Cs1 Gd1 Te3 Zn1 [Cmcm] by r2SCAN+rVV10 and PBEsol -> static permittivity 12.3